{"compound": "Rb3BaSbTe", "space_group": "P-6m2", "method": "a fit to the RPA's screening (on r2SCAN's bands)", "screening wave vector [Å⁻¹]": 1.11}
{"compound": "ScNbC2", "space_group": "R-3m", "method": "r2SCAN", "electrical resistivity due to phonon scattering at 300 K in the direction of highest conductivity, calculated with r²SCAN [uOhm cm]": 25.02, "r2SCAN electrical resistivity anisotropy ratio (max/min)": 1.02, "phonon contribution to the resistivity at 77 K (Ziman formula, r2SCAN meta-GGA) [uOhm cm]": 2.27, "phonon-limited TCR at 300 K [% per K]": 0.46, "electron transport lifetime τtr at 300 K (Drude model, r2SCAN) [fs]": 16.4, "intraband plasma energy at the r2SCAN level [eV]": 3.44}
{"compound": "HfTiRe", "space_group": "I4mm", "method": "r2SCAN", "maximum on-site magnetic moment [μB]": 0.54, "saturation magnetisation μ_0M_s [T]": 0.26, "Fermi-level spin polarization magnitude [%]": 39, "E(lowest non-FM order) − E(FM) [meV per magnetic atom]": 5}
{"compound": "Na2SnI4", "space_group": "C2/m", "system": "gap: HSE06, wavelength: 589, thickness: 500", "method": "r2SCAN with independent particles and HSE06's gap", "polarization anisotropy of the absorption onset [eV]": 1.10, "α(589 nm) [per μm]": 0.00, "maximum theoretical power conversion efficiency (PCE) of a solar absorber layer 500 nm thick [%]": 15.3, "ε∞ (IPA)": 4.83}
{"compound": "tin monosulfide", "space_group": "P63mc", "system": "gap: own, wavelength: 589, thickness: 500", "method": "r2SCAN+rVV10", "calculated absorption onset relative to the band gap [eV]": 0.41, "calculated Kane parameter Ep for the transition across the lowest direct bandgap [eV]": 0.45, "polarization anisotropy of the absorption onset [eV]": 0.53, "α(589 nm) [per μm]": 19.98, "maximum theoretical power conversion efficiency (PCE) of a solar absorber layer 500 nm thick [%]": 13.6, "n(589 nm)": 4.12, "experimental value": "SnS (orthorhombic): refractive index 3.6 (single crystal, infrared, extrapolated to zero wavelength, excluding lattice and free-carrier parts, infrared reflection)"}
{"compound": "Cs2AuScI6", "space_group": "Fm-3m", "method": "r2SCAN+rVV10", "ρ [g/cm³]": 5.25, "energy relative to competing phases [meV/atom]": 106, "atomization energy per atom [eV atom⁻¹]": 3.07}
{"compound": "B2 YZn", "space_group": "Pm-3m", "method": "linear response in PBEsol", "electron-phonon coupling strength": 0.71}
{"compound": "Hg6(PF6)Te4F3", "space_group": "P3m1", "method": "r2SCAN with independent particles and HSE06's gap, where absorption reaches 1 per μm", "remark": "by direct transitions alone, 0.15 eV above the indirect gap", "photon energy at which the absorption coefficient reaches 1 μm⁻¹ [eV]": 3.07}